[PBEsol+D3(BJ)] Ga2AsI in No. 8 (remark: doubtful: it includes the strain energy of another functional's geometry): enthalpy of formation = -0.22 eV/atom
[r2SCAN] Ge5Sn2C5 in No. 6: enthalpy of formation = 0.70 eV/atom
[PET-MAD-S 1.6 (machine-learned potential)] Pd5Pt3GeSi7 in No. 6: enthalpy of formation = -0.57 eV/atom
[PBE] Ba4ZnCd3O4Se4 in No. 6: enthalpy of formation = -1.56 eV/atom
[PBE+D3(BJ)] WMoSe3Te in No. 31: enthalpy of formation = -0.51 eV/atom
[AM05] SiSe2 (silicon(IV) selenide) in No. 122 (remark: doubtful: it includes the strain energy of another functional's geometry): enthalpy of formation = -0.43 eV/atom [observed: SiSe2 (phase not stated): formation enthalpy = -177.6 kJ/mol (single crystal, 298.15 K, fluorine combustion calorimetry)]
[PBEsol] MgZnSn4O10 in No. 38: enthalpy of formation = -1.81 eV/atom
[PET-OMAD-S+D3(BJ) (machine-learned potential)] vacancy-ordered double perovskite caesium hexachloroplumbate(IV) in No. 225: enthalpy of formation = -1.51 eV/atom
[LDA] Sc3AlInN5 in Imm2 (remark: doubtful: it includes the strain energy of another functional's geometry): enthalpy of formation = -1.63 eV/atom
[r2SCAN] TaNbO5 in No. 12: enthalpy of formation = -3.01 eV/atom
[r2SCAN] ZnSnN2 in Pca21 (remark: doubtful: it includes the strain energy of another functional's geometry): enthalpy of formation = 0.00 eV/atom
[MACE-MPA-0 (machine-learned potential)] GeSb2Se4 in R3m (remark: doubtful: it includes the strain energy of another functional's geometry): enthalpy of formation = -0.23 eV/atom
[PBE] NaYAgIn in No. 99: enthalpy of formation = -0.21 eV/atom
[PBEsol] TaNb3PN3 in No. 6: enthalpy of formation = -1.08 eV/atom
[PBEsol] AgTeSe2 in No. 139: enthalpy of formation = -0.02 eV/atom
[PET-MAD-S 1.6 (machine-learned potential)] TiS2 (titanium disulphide) in No. 164 (remark: doubtful: it includes the strain energy of another functional's geometry): enthalpy of formation = -1.51 eV/atom [observed: formation enthalpy = -1.4064 eV/atom (A (low-temperature solid), 298 K)]
[r²SCAN+D3(BJ)] 2H-lanthanum(II) bromide in No. 194 (remark: doubtful: it includes the strain energy of another functional's geometry): enthalpy of formation = -2.17 eV/atom
[rev-vdW-DF2] Si3GeP4Br4 in C2: enthalpy of formation = -0.08 eV/atom
[SevenNet-0 (machine-learned potential)] Ti4NbN5 in No. 166: enthalpy of formation = -1.63 eV/atom
[PBE] SnPbSi4Ge6 in No. 6: enthalpy of formation = 0.11 eV/atom
[PBE] ZrTiC2 in P4/mmm: enthalpy of formation = -0.83 eV/atom
[rev-vdW-DF2] BN (boron nitride) in No. 187: enthalpy of formation = -1.37 eV/atom [observed: BN (hexagonal, P63/mmc): formation enthalpy = -60.7 kcal/mol (298 K, combustion calorimetry)]
[PBEsol] Fe3Co3Ni2Pd in No. 157: enthalpy of formation = 0.06 eV/atom
[PBEsol] PtInGa in No. 216 (remark: doubtful: it includes the strain energy of another functional's geometry): enthalpy of formation = -0.48 eV/atom